## surface reaction cyclo[C(C(CH)(CH$_{3}$))CHCHC(CH$_{3}$)CHCH](a) → cyclo[C(C(C)(CH$_{3}$))CHCHC(CH$_{3}$)CHCH](a) + H(a) on the Ru(0001) facet
RPBE//rev-vdW-DF2 results
remark: not checked against measurements
reaction energy (each species adsorbed separately): -0.23 eV

## rhodium aluminide (Pm$\bar{3}$m), Pt on Rh's site at the antiphase boundary on (110), shift vector 1/2[1$\bar{1}$1], laterally offset from the ideal fault structure
RPBE on r²SCAN geometries results
remark: not checked against measurements
segregation energy (on the site nearest the fault plane, negative if bound): -0.667 eV